Task: estimate the r²SCAN result for an O atom (bonded to 2 Ga and 1 Zn; 2.42 Å from the defect) at an O vacancy (charge +2; the missing O was bonded to 2 Ga and 2 Zn; nearest metals Zn at 2.1 Å, Ga at 2.3 Å, Ga at 2.4 Å, Zn at 2.4 Å and Ga at 2.9 Å) in amorphous InGaZnO4 with a low mass density of 5.53 g cm⁻³ (remark: not checked against measurements; a learned potential made the glass; without the cell's charged background, about 0.2 eV higher per unit of positive charge; with the core hole its sign may differ).
Answer: O 1s XPS binding energy shift (initial-state approximation) referenced to the mean of all O sites in the defect-free film 0.70 eV and O 1s BE shift (initial state only, same atom, defective minus pristine) 0.45 eV

Q: What does HSE06-D3//r2SCAN+rVV10 give for tBuNH2 adsorbed on α-cristobalite SiO2(101) with 2.4 OSiMe3 and 2.4 OH per nm² (associative (non-dissociative) adsorption at 0.61 nm⁻²) (remark: not checked against measurements; distant slab atoms move, so it may depend on the cell's size; one of several forms of this termination)?
A: The adsorption energy E_ads (negative = exothermic) is -0.70 eV.